Calculated properties

Task: estimate the LAK on r²SCAN geometries result for an O atom (bonded to 2 Ga and 1 Zn; 3.25 Å from the defect) at an O vacancy with one H 3.9 Å away (charge -1; as H on metal; the missing O was bonded to 4 Zn; the metals nearest to the vacant site are Zn at 1.6 Å, Zn at 1.8 Å, Zn at 1.9 Å, Zn at 2.1 Å and Zn at 2.9 Å) in amorphous Ga-Zn oxide (Ga:Zn = 1:2) (remark: such values missed their lab check; a learned potential made the glass; it may ionize in a larger cell; metals trap two of the electrons, and in HSE06 such forms are almost never as stable as charge +1).
Answer: NQCC C_Q for ¹⁷O 4.86 MHz

Task: estimate the LAK on r²SCAN geometries result for an O atom (bonded to 1 In and 2 Zn; to 2 In and 2 Zn without the defect; 1.74 Å from the defect) at interstitial H (charge -1; as a hydroxyl; nearest metals Zn at 2.3 Å, Zn at 2.4 Å, In at 2.8 Å, Zn at 3.0 Å and In at 3.0 Å) in amorphous In-Zn mixed oxide with a molar In-to-Zn ratio of 1:2 (remark: such values missed their lab check; a learned potential made the glass; it may ionize in a larger cell; metals trap two of the electrons, and in HSE06 such forms are almost never as stable as charge +1).
Answer: NQCC C_Q for ¹⁷O -1.54 MHz